Within r2SCAN ΔSCF, substitutional carbon on the oxygen site neighboring substitutional strontium on the hafnium site in HZO (HfZrO$_4$) (Pc) (polar orthorhombic phase, Hf and Zr in alternate (001) planes, charge -2, on the O site with 2 Hf at 2.12 to 2.24 Å and 2 Zr at 2.15 to 2.26 Å, atom: Sr with 7 O at 2.32 to 2.89 Å and 1 C at 2.54 Å, part of the defect) (remark: such values missed their lab check, which had only other elements) is found to have a core-level Sr 3d binding-energy shift (relative to Sr on Hf's site at charge -2) of 0.24 eV, an initial-state part of the Sr 3d shift (relative to Sr on Hf's site at charge -2) of 0.33 eV and a final-state (screening) part of the Sr 3d shift (relative to Sr on Hf's site at charge -2) of -0.09 eV.
Within PBEsol ΔSCF on r2SCAN geometries, substitutional carbon on the oxygen site neighboring substitutional strontium on the zirconium site in monoclinic zirconia (P2$_1$/c) (charge -2, on the O site with 4 Zr at 2.15 to 2.27 Å, atom: Sr with 6 O at 2.30 to 2.50 Å and 1 C at 2.54 Å, part of the defect) (remark: such values missed their lab check, which had only other elements) is found to have a core-level Sr 3d binding-energy shift (relative to Sr on Zr's site at charge -2) of 0.24 eV.